Computed values

CoCl<sub>2</sub>* → CoCl* + Cl* on Co-precovered Co/Si-terminated CoSi(100) (20.5 Co/nm²), 1.17 nm² surface supercell; RPBE//rev-vdW-DF2; E<sub>a</sub> of the reverse step, with the products adsorbed apart as the reference 0.18 eV; energy of the activated complex relative to the reactant in the gas phase -2.84 eV; E<sub>TS</sub>(covered) − E<sub>TS</sub>(clean), both relative to the gas phase -0.73 eV
reaction SiH2I2* → SiHI2* + H* on Si-terminated MnP-type RhSi(011) (axes b < a < c) precovered with 4.4 CH2CHCH2 per nm², 1.58 nm² surface supercell; optB88-vdW//rev-vdW-DF2 (remark: the same calculation in rev-vdW-DF2 missed its lab check on clean surfaces' barriers; the layer rearranges into a higher form than its reference, and a lower one may exist; the barrier may be too low, as DFT didn't follow the whole path); E<sub>a</sub> of the reverse step, with the products adsorbed apart as the reference 1.87 eV
Si<sub>2</sub>H<sub>6</sub>* → SiH<sub>3</sub>SiH<sub>2</sub>* + H* on F-precovered, Si-terminated tetragonal WSi<sub>2</sub>(112) (16.9 F/nm²), 1.24 nm² surface supercell; RPBE//rev-vdW-DF2 (remark: the surface itself rearranges; the layer rearranges into a lower form than its reference; the layer has a lower arrangement that the search missed; counts from the reactant's rearranged layer; the top may be too high, as its layer is in a higher form than the reactant's; may include a further rebuilding of the surface); E<sub>a</sub> of the reverse step, with the products adsorbed apart as the reference 1.02 eV
the reaction NiCl2* → NiCl* + Cl* on Si-terminated NiSi2(111) precovered with 7.8 H per nm², 1.15 nm² cell; RPBE//rev-vdW-DF2 (remark: an adsorbed state may be short-lived; the layer rearranges into a higher form than its reference, and a lower one may exist); E<sub>a</sub> of the reverse step, with the products adsorbed apart as the reference 0.79 eV
the reaction Ir(C2H4)* → Ir* + C2H4* on Al/Ir-terminated IrAl(110) precovered with 5.9 AlCl per nm², 1.02 nm² cell; r²SCAN+rVV10//rev-vdW-DF2 (remark: the same calculation in rev-vdW-DF2 missed its lab check on clean surfaces' barriers; an adsorbed state may be short-lived; the layer rearranges into a higher form than its reference, and a lower one may exist; only an estimate, as no saddle converged); E<sub>a</sub> of the reverse step, with the products adsorbed apart as the reference 1.62 eV
splitting of surface-bound SiH<sub>2</sub>Cl<sub>2</sub> into adsorbed SiH<sub>2</sub>Cl and one chlorine adatom on the silicon-terminated (110) face of Mo<sub>3</sub>Si precovered with 5.9 iodine atoms per square nanometer, 1.35 nm² surface supercell; rev-vdW-DF2 (remark: this method missed its lab check on clean surfaces' barriers; the saddle has no imaginary mode on a rigid slab; the layer rearranges into a higher form than its reference, and a lower one may exist; DFT didn't follow the whole path); E<sub>a</sub> of the reverse step, with the products adsorbed apart as the reference 0.59 eV
Si<sub>2</sub>H<sub>6</sub>(ad) → 2 SiH<sub>3</sub>(ad) on Mo(110) ((CH<sub>3</sub>)<sub>3</sub>CN precoverage: 1.7 nm⁻²), 1.75 nm² surface supercell; RPBE//rev-vdW-DF2 (remark: an adsorbed state may be short-lived; the path may rise further; only an estimate, as no saddle converged; further bonds break past the saddle); E<sub>a</sub> of the reverse step, with the products adsorbed apart as the reference 4.63 eV
SiH<sub>2</sub>I<sub>2</sub>(ads) → SiH<sub>2</sub>I(ads) + I(ads) on Si-terminated CoSi<sub>2</sub>(111), iPr-dad-precovered at 0.7 nm⁻², 1.49 nm² cell, iPr-dad: 1,4-diisopropyl-1,4-diazabutadiene; RPBE//rev-vdW-DF2 (remark: DFT didn't follow the whole path); E<sub>a</sub> of the reverse step, with the products adsorbed apart as the reference 1.95 eV; energy of the activated complex relative to the reactant in the gas phase 1.07 eV
Al(CH<sub>3</sub>)<sub>3</sub>_ads → Al(CH<sub>3</sub>)<sub>2</sub>_ads + CH<sub>3</sub>_ads on the Al/Rh-terminated (110) face of RhAl (areal density of preadsorbed Rh = 15.8 nm⁻²), 1.01 nm² surface supercell; optB88-vdW//rev-vdW-DF2 (remark: the same calculation in rev-vdW-DF2 missed its lab check on clean surfaces' barriers; an adsorbed state may be short-lived; only an estimate, as no saddle converged; further bonds break past the saddle); E<sub>a</sub> of the reverse step, with the products adsorbed apart as the reference 0.06 eV
the reaction CuCl* → Cu* + Cl* on Al-terminated θ-CuAl2(001) precovered with 19.2 H per nm², 1.46 nm² cell; optB88-vdW//rev-vdW-DF2 (remark: the same calculation in rev-vdW-DF2 missed its lab check on clean surfaces' barriers; the surface itself rearranges; the barrier may be too high, as the path starts above the reactants' lowest state; the saddle has no imaginary mode on a rigid slab; the layer rearranges into a higher form than its reference, and a lower one may exist; the saddle is mainly another motion than the bond's breaking); E<sub>a</sub> of the reverse step, with the products adsorbed apart as the reference 0.60 eV
reaction Ir(MeCp)(cod)* → Ir(cyclo[CCH2CH2CHCHCH2CH2CH])(MeCp)* + H* on Ir(111) precovered with 5.0 O per nm², 1.61 nm² cell, cod: 1,5-cyclooctadiene; r²SCAN+rVV10//rev-vdW-DF2 (remark: the same calculation in rev-vdW-DF2 missed its lab check on clean surfaces' barriers; an adsorbate's ring lies on the surface, and has nearly left its metal); E<sub>a</sub> of the reverse step, with the products adsorbed apart as the reference 2.98 eV
elementary step Al(CH<sub>3</sub>)<sub>3</sub>* → Al(CH<sub>3</sub>)<sub>2</sub>* + CH<sub>3</sub>* over the Al termination of Al<sub>3</sub>Ta(110) in the presence of preadsorbed iodine (5.7 atoms/nm²), 1.4 nm² surface supercell; r²SCAN+rVV10//rev-vdW-DF2 (remark: the same calculation in rev-vdW-DF2 missed its lab check on clean surfaces' barriers; an adsorbed state may be short-lived; the layer rearranges into a higher form than its reference, and a lower one may exist; only an estimate, as no saddle converged); E<sub>a</sub> of the reverse step, with the products adsorbed apart as the reference 0.51 eV
adsorbed Si<sub>3</sub>H<sub>8</sub> reacting with adsorbed F to give adsorbed SiH<sub>3</sub>SiH<sub>2</sub>SiH<sub>2</sub> plus adsorbed HF on the Si-terminated (10-12) surface of TaSi<sub>2</sub> precovered with 15.7 F per nm², 1.53 nm² surface supercell; rev-vdW-DF2 (remark: this method missed its lab check on clean surfaces' barriers; the surface itself rearranges; the layer rearranges into a lower form than its reference; the layer has a lower arrangement that the search missed; the barrier may be far too high, as the path may not begin at the reactant's lowest pose; the layer rearranges into a higher form than its reference, and a lower one may exist; the search may have missed a lower arrangement of the layer; may include a further rebuilding of the surface); E<sub>a</sub> of the reverse step, with the products adsorbed apart as the reference 1.92 eV
reaction NiCl<sub>2</sub>* → NiCl* + Cl* on Ni-terminated δ-Ni<sub>2</sub>Si(100) (axes b < a < c) precovered with 13.4 Si per nm², 1.05 nm² surface supercell; rev-vdW-DF2 (remark: this method missed its lab check on clean surfaces' barriers; the surface itself rearranges; the saddle is mainly another motion than the bond's breaking); E<sub>a</sub> of the reverse step, with the products adsorbed apart as the reference 0.78 eV
elementary step Si<sub>3</sub>H<sub>8</sub>* → SiH<sub>3</sub>SiH<sub>2</sub>* + SiH<sub>3</sub>* over the Si termination of NbSi<sub>2</sub>(10-12) in the presence of preadsorbed niobium (16.9 atoms/nm²), 1.53 nm² surface supercell; r²SCAN+rVV10//rev-vdW-DF2 (remark: the same calculation in rev-vdW-DF2 missed its lab check on clean surfaces' barriers; the surface itself rearranges; the layer rearranges into a lower form than its reference; an adsorbed state may be short-lived; the layer is metastable; only an estimate, as no saddle converged; a reactant or product has no intact minimum); E<sub>a</sub> of the reverse step, with the products adsorbed apart as the reference 2.83 eV
splitting of surface-bound SiH<sub>4</sub> into surface-bound SiH<sub>3</sub> and H on the Ni/Si-terminated (111) face of NiSi already carrying 6.9 adsorbed chlorine atoms per square nanometer, 1.16 nm² surface supercell; rev-vdW-DF2 (remark: this method missed its lab check on clean surfaces' barriers; the layer rearranges into a higher form than its reference, and a lower one may exist); E<sub>a</sub> of the reverse step, with the products adsorbed apart as the reference 0.53 eV